First-principles data

- bare α-Al₂O₃ (0001) substrate, C atom (bonded to N and 3 C) of intact adsorbed Ta(NtBu)(NEt2)3, θ = 0.73 nm⁻²: r²SCAN ΔSCF on r²SCAN+rVV10 geometries (remark: not checked against measurements; partly dissociated, with a bond stretched by over 18%) core-level C 1s binding-energy shift (relative to C bonded to N and 3 C in gaseous Ta(NtBu)(NEt2)3) 0.68 eV, initial-state part of the C 1s shift (relative to C bonded to N and 3 C in gaseous Ta(NtBu)(NEt2)3) 1.45 eV, final-state (screening) part of the C 1s shift (relative to C bonded to N and 3 C in gaseous Ta(NtBu)(NEt2)3) -0.77 eV